{"compound": "Al(C₂H₅)₃ on Al/Ir-terminated IrAl(110) with 9.8 preadsorbed F atoms/nm²", "system": "slab cell with a surface area of 1.02 nm²", "method": "rev-vdW-DF2", "remark": "the surface itself rearranges; an adsorbed state may be short-lived; it may split as it lands; the layer has a lower arrangement that the search missed; the search may have missed a lower arrangement of the layer; may include a further rebuilding of the surface", "minimum adsorbate–surface Al–Ir distance [angstrom]": 2.58, "d_min(Al_ads-Al_surf) [angstrom]": 2.74, "minimum adsorbate–surface C–Ir distance [angstrom]": 2.27, "max. Al-C bond length (adsorbate) [angstrom]": 2.38, "longest C–C bond in the adsorbed species [angstrom]": 1.54}